Calculated properties

At the r²SCAN+rVV10 on rescaled r²SCAN geometries level, the bound vacancy–nitrogen pair in rhenium [P6_3/mmc, No. 194] (N coordination: 5 Re, incl. E_f(vacancy), N source: NH3, H2 released) (remark: not checked against measurements) shows a solution energy E_sol excluding zero-point energy of 3.44 eV and an E_sol incl. r2SCAN ZPE of 3.03 eV.
According to DFT-HSE06, an N vacancy near the interface of Si3N4 on the polar faces of Al0.25Ga0.75N (3.3 Å into the Al0.25Ga0.75N from interface 2, the N face, (000-1), of Al0.25Ga0.75N against Si3N4, total charge +2, reaction: H in the N vacancy → the vacancy + H on a nearby anion) (remark: one path at one site in one model; not checked against measurements) has an energy of reaction (final minus initial state) of -0.58 eV.
According to rev-vdW-DF2, the surface reaction cyclo[CCCH2CH2CCHCH2CH2](ads) → cyclo[CCCH2CH2CCCH2CH2](ads) + H(ads) on Ir(100) (remark: this method missed its lab check) has a forward barrier Ea,fwd, referenced to the adsorbed reactant of 0.11 eV.
At the r²SCAN+rVV10 level, initially clean Si(100)-p(2×2) with buckled dimers after adsorption of 13.5 S atoms per nm² (simulation cell with a 1.18 nm² cross-section parallel to the surface) (remark: a rebuilt layer, which a real surface needn't reach; this method missed its lab check on level shifts) shows an Ev of the slab's upper half relative to E_vac of -5.74 eV and a conduction band minimum of the slab's upper half relative to vacuum of -4.43 eV.
At the DFT-HSE06 level, Ti on Hf's site next to Y on Hf's site in monoclinic HfO2 [P21/c] (in its lowest form at each charge) (remark: the pair may not be bound; the supercell may bias an open shell's anisotropy; not checked against measurements) shows a dE_f/dε_∥ ((001) biaxial strain, tension positive, charge state -2, EF = E_VBM) of -147 meV/% and a strain derivative of the defect formation energy under uniaxial tension along [100], charge state -2, Fermi level at the VBM of -106 meV/%.
According to DFT-r2SCAN, an In atom (bonded to 5 O; 3.74 Å from the defect) (the higher in coupling of 2 such) at an O vacancy holding two H (charge 0; as two H on metals; the missing O was bonded to 2 In and 1 Ga; nearest metals Ga at 1.9 Å, In at 2.0 Å, In at 2.1 Å, In at 3.4 Å and In at 3.8 Å) in a-InGaO (In:Ga = 2:1) (remark: such values missed their lab check, which had only other elements; a learned potential made the glass; the structure isn't a minimum in HSE06; includes a lasting rearrangement of the glass; the sign means little, as η is near 1) has a QCC C_Q for In-115 of 358 MHz and an electric field gradient asymmetry parameter of 0.97.
At the PBEsol + non-self-consistent spin-orbit coupling on rescaled r²SCAN geometries level, a free-standing 0.57 nm thick (001) film of TaP [I41md] (4 atomic layers, unlike faces with the top one Ta-terminated, with 9 H atoms/nm² adsorbed in an ordered layer on the top face, 300 K, current along the more conductive in-plane <100> axis) (remark: not checked against measurements; the relaxation wasn't fully converged; functionals differ widely on its moments) shows a width-normalised ballistic conductance for a chemical potential shift of -0.2 eV of 4.67 G₀/nm, a width-normalised ballistic conductance for a chemical potential shift of -0.1 eV of 4.94 G₀/nm, a width-normalised ballistic conductance for a chemical potential shift of +0.1 eV of 4.15 G₀/nm and a width-normalised ballistic conductance for a chemical potential shift of +0.2 eV of 3.10 G₀/nm.
At the binary-encounter-Bethe (BEB) theory on Hartree-Fock orbitals with an ωB97M-V threshold level, gaseous InMe2(CF3) (name: dimethyl(trifluoromethyl)indium) (remark: this method missed its lab check) shows a maximum total electron-impact ionization cross section of 13.7 Å².
At the LAK on r²SCAN geometries level, a Zn atom (bonded to 4 O; 3.29 Å from the defect) at an O vacancy holding one H (charge +1; as H on metal; the missing O was bonded to 1 In, 2 Ga and 1 Zn; nearest metals Ga at 1.8 Å, In at 2.0 Å, Ga at 2.6 Å, Zn at 3.1 Å and Ga at 3.2 Å) in amorphous multicomponent oxide with In, Ga and Zn cations in a mole ratio of 3:2:1 (remark: such values missed their lab check; a learned potential made the glass) shows a ⁶⁷Zn C_Q of 27.0 MHz.
At the DFT (LDA) level, wurtzite ZnO with Cd on 8.33% of the cation sites ((0001) film at -2% biaxial strain, one quasi-random Zn44Cd4O48 cell) (remark: not checked against measurements) shows a cell length a of 3.153 Å and a unit-cell dimension along the c axis of 5.300 Å.
At the DD-r²SCAN level, the phosphorus-titanium pair (PSi–TiSi) in β-trisilicon tetranitride (lowest-energy configuration for each charge state) (remark: not checked against measurements) shows a lowest principal value of the force dipole tensor at defect charge q = +1, Fermi level at the top of the valence band (positive when it dilates the crystal) of 2.5 eV, a P2 (principal elastic dipole components ordered P1 ≤ P2 ≤ P3, positive = expansive), q = +1, EF = E_VBM of 5.6 eV and a maximum principal elastic dipole, charge +1, EF − E_VBM = 0 (positive for expansion) of 10.5 eV.
According to DFT-r2SCAN, an O atom (bonded to 2 Ga and 1 Zn; 3.01 Å from the defect) at an O vacancy with one H 2.6 Å away (charge -1; as H on metal; the missing O was bonded to 3 Ga; the metals nearest to the vacant site are Ga at 1.4 Å, Ga at 1.6 Å, Ga at 2.2 Å, Ga at 3.4 Å and Zn at 3.4 Å) in a-GaZnO (Ga:Zn = 2:1) (remark: not checked against measurements; a learned potential made the glass; metals trap two of the electrons; without the cell's charged background, about 0.2 eV higher per unit of positive charge; with the core hole its sign may differ) has an initial-state O 1s core-level shift (CLS) from the mean O binding energy in the defect-free film of -0.79 eV and an initial-state O 1s core-level binding energy shift relative to the same atom in the defect-free structure of -0.27 eV.